MoS2, nanosheet
functional: HSE06
IP: 6.32 eV

ordered Cd0.75Zn0.25Se (#156), (11-20) slab, 4.2-Å-thick slab
functional: PBEsol
average nearest-neighbor distance: 2.490 Å
film thickness t from the outermost nuclear positions: 2.670 Å
smallest interatomic separation: 2.369 Å